Computed values

Formula, Space group, Case, Theory, Remark, Result
Cu2ZnGeS2Se2, Fmm2, "neutral Cu antisite on the S site, relative to the pure elements, supercell of 40 atoms", DFT-r2SCAN, -, formation enthalpy 3.24 eV
(010) Ta11W surface, Cmmm, 20.8 Å slab, HISS, doubtful: it includes the strain energy of another functional's geometry, surface energy 2.83 J m-2
Sr2Pt5Ag5, Pmmm, -, DFT (LDA), -, density of states within about 0.4 eV of the Fermi energy 0.390 states/eV per atom
ordered CdS0.8Se0.2, I-4, -, r2SCAN+D3(BJ), -, calculated widest gap in the density of states around EF 1.466 eV; calculated E_LUMO − E_HOMO 1.466 eV